crystal  system  theory  remark  result
gaseous Rh(CO)(PMe3)  name: carbonyl(trimethylphosphine)rhodium  ωB97M-V//ωB97X-D3(BJ)  not checked against measurements; unsure, as CCSD(T) disagrees  VEA 0.42 eV; AEA 0.78 eV; vertical detachment energy (VDE) of the anion 1.41 eV
gaseous Co(NO)  name: nitrosylcobalt  PBE0-D3(BJ)//ωB97X-D3(BJ)  not checked against measurements; a ground state's spin is unsure; lacks the spin-orbit correction  VEA 1.27 eV
gaseous Co(NH2)(chd)  name: amido(1,3-cyclohexadiene)cobalt  B2GP-PLYP-D3(BJ)//ωB97X-D3(BJ)  not checked against measurements; a ground state's spin is unsure; spin-contaminated; this method's vertical and adiabatic electronic energies are in an impossible order, so at least one is poor  VEA 0.77 eV; AEA 0.65 eV